* Si: silicon with 1 Cu, 1 Si and 2 H added, in charge state +1, structure 7d1cb1: r2SCAN relative energy (starting structure = 0) -2.10 eV
* HfO2: monoclinic HfO2 with 1 Ti and 2 H added, and 1 Hf removed, structure 1663db: PBEsol relative energy (starting structure = 0) 0.67 eV
* SiO2: α-quartz with 1 B added, and 1 O and 1 Si removed, in charge state −1, structure 0ea300: PBEsol relative energy (starting structure = 0) -0.95 eV
* SiC: 4H-SiC with 3 C added and 1 Si removed, structure 3c0856: r2SCAN relative energy (starting structure = 0) -3.26 eV
* TiN: the TiN(001) surface with 2 O and 1 H added, and 1 N removed, structure 535a40: PBEsol relative energy (starting structure = 0) 0.16 eV
* ZrO2: monoclinic ZrO2 with 1 C added and 3 O removed, in charge state −1, structure dcf59b: PBEsol relative energy (starting structure = 0) -0.37 eV
* GaN: GaN with 1 C, 1 Si and 2 H added, and 1 Ga removed, in charge state +2, structure 1f483f: r2SCAN relative energy (starting structure = 0) -0.44 eV
* MoS2: monolayer MoS2 with 4 O added, structure 34ced9: r2SCAN relative energy (starting structure = 0) -0.62 eV